Calculated properties

## bare W(110), reaction Mo(PhEt)2 → C16H19Mo* + H* (by C-H scission; Mo(PhEt)2 = bis(ethylbenzene)molybdenum) at a full inhibitor layer of ethanol (bound by EtOH → C2H5O* + ½ H2; 6.7 per nm²), 1.48 nm² cell
r2SCAN+rVV10 results
remark: an unconfirmed saddle
Bader charge of the reacting C atom at the transition state: -0.23 e
Bader charge of the reacting H atom at the transition state: -0.18 e